Calculated properties

Calculations on Ba6Y2W3O18 (space group R-3m) with DFT (r2SCAN) yield a mean Bader charge (Ba) of 1.61 e, a mean Bader charge (Y) of 2.20 e, a mean Bader charge (W) of 3.12 e and a mean Bader charge (O) of -1.30 e.
With DFT (r2SCAN), we obtain for NaMgPdCl6 (space group C2/c) a mean Bader charge (Na) of 0.90 e, a mean Bader charge (Mg) of 1.74 e, a mean Bader charge (Pd) of 0.98 e and a mean Bader charge (Cl) of -0.60 e.
Calculations on Ti6P2O (space group C2/m) with DFT (r2SCAN) yield a mean Bader charge (Ti) of 0.95 e, a mean Bader charge (P) of -2.10 e and a mean Bader charge (O) of -1.48 e.
Calculations on RbBiZnTe3 (space group P21/m) with r²SCAN+rVV10 yield a mean Bader charge (Rb) of 0.80 e, a mean Bader charge (Bi) of 0.87 e, a mean Bader charge (Zn) of 0.57 e and a mean Bader charge (Te) of -0.75 e.
Calculations on Rb3Ca2Cl2F5 (space group I4/mmm) with DFT (r2SCAN) yield a mean Bader charge (Rb) of 0.88 e, a mean Bader charge (Ca) of 1.65 e, a mean Bader charge (Cl) of -0.83 e and a mean Bader charge (F) of -0.86 e.
Calculations on MgCoRhAl (space group F-43m) with DFT (r2SCAN) yield a mean Bader charge (Mg) of 1.59 e, a mean Bader charge (Co) of -0.95 e, a mean Bader charge (Rh) of -2.32 e and a mean Bader charge (Al) of 1.68 e.
With DFT (r2SCAN), we obtain for SrCaZnSi3 (space group Fmmm) a mean Bader charge (Sr) of 1.33 e, a mean Bader charge (Ca) of 1.39 e, a mean Bader charge (Zn) of -0.36 e and a mean Bader charge (Si) of -0.78 e.
With r²SCAN+rVV10, we obtain for Sr6RhPt (space group Amm2) a mean Bader charge (Sr) of 0.86 e, a mean Bader charge (Rh) of -2.66 e and a mean Bader charge (Pt) of -2.50 e.
With DFT (r2SCAN), we obtain for Sr2PdO4 (space group I4/mmm) a mean Bader charge (Sr) of 1.60 e, a mean Bader charge (Pd) of 1.50 e and a mean Bader charge (O) of -1.18 e.
With DFT (r2SCAN), we obtain for LaRhGa2Si (space group Imm2) a mean Bader charge (La) of 1.48 e, a mean Bader charge (Rh) of -0.98 e, a mean Bader charge (Ga) of -0.08 e and a mean Bader charge (Si) of -0.34 e.
Calculations on Ba3Al2N4 (space group Pnna) with DFT (r2SCAN) yield a mean Bader charge (Ba) of 1.36 e, a mean Bader charge (Al) of 2.43 e and a mean Bader charge (N) of -2.23 e.
With r²SCAN+rVV10, we obtain for 2H-niobium(IV) sulfide (space group P63/mmc) a mean Bader charge (Nb) of 1.73 e and a mean Bader charge (S) of -0.87 e.
Calculations on C6H11Cd2Cl5N2O3 (space group P-1) with r²SCAN+rVV10 yield a mean Bader charge (N) of -1.35 e, a mean Bader charge (H) of 0.27 e, a mean Bader charge (Cd) of 1.23 e, a mean Bader charge (C) of 0.71 e, a mean Bader charge (O) of -1.24 e and a mean Bader charge (Cl) of -0.66 e.
Calculations on Zr4Co7Ge6 (space group Im-3m) with DFT (r2SCAN) yield a mean Bader charge (Zr) of 1.64 e, a mean Bader charge (Co) of -0.41 e and a mean Bader charge (Ge) of -0.61 e.
With DFT (r2SCAN), we obtain for Sc2HfPt2 (space group P4/mbm) a mean Bader charge (Sc) of 1.63 e, a mean Bader charge (Hf) of 0.99 e and a mean Bader charge (Pt) of -2.12 e.
Calculations on La3Ir2In3 (space group C2/m) with DFT (r2SCAN) yield a mean Bader charge (La) of 1.37 e, a mean Bader charge (Ir) of -1.42 e and a mean Bader charge (In) of -0.42 e.